r²SCAN predicts that elpasolite Cs2NaYF6 in Fm-3m has a cesium 5p occupation number per atom of 5.9, a centre of gravity of the occupied Cs 5p states with respect to the top of the valence band of -4.16 eV, an yttrium 4d occupation number per atom of 1.0, a centre of gravity of the occupied Y 4d states with respect to the top of the valence band of -1.33 eV, a fluorine 2p occupation number per atom of 5.7 and a centre of gravity of the occupied F 2p states with respect to the top of the valence band of -0.58 eV.